First-principles data

Q: What does DFT-r2SCAN give for near-interfacial interstitial H in a stack of nitrided SiO₂ on the polar faces of 4H-SiC (interface 2: nitrided SiO₂/4H-SiC(0001̄), C face, depth into amorphous SiO₂: 0.2 Å, bonded neighbors: 1 N (charge +1), 1 C (charge -1)) (remark: one site in one model; shallow levels aren't counted; includes a wider rearrangement of the stack; its rebonding leaves an atom further out short of a bond)?
A: The favored charge state with the Fermi energy at the 4H-SiC VBM is 1 e and the stable charge state at the CBM of 4H-SiC is -1 e.